- conversion of adsorbed AlI2 and adsorbed CuCl into adsorbed AlClI2 and adsorbed Cu on Al-terminated θ-CuAl2(001): rev-vdW-DF2 Cu–Cl distance in the transition state, breaking bond 3.16 Å, TS Al···Cl distance (bond formation) 2.90 Å, absolute value of the transition-state imaginary frequency, frozen slab 104 1/cm, net Bader charge of the adsorbate at the transition state -1.94 e, zero-point energy contribution to the forward activation barrier -0.02 eV
- reaction CuCl* + B* → Cu* + BCl* on Cu(111): rev-vdW-DF2 (remark: the saddle is only one stage's, and another may be higher; DFT didn't follow the whole path) Cu–Cl distance in the transition state, breaking bond 2.12 Å, TS Cl···B distance (bond formation) 2.81 Å, absolute value of the transition-state imaginary frequency, frozen slab 79 1/cm, net Bader charge of the adsorbate at the transition state -0.15 e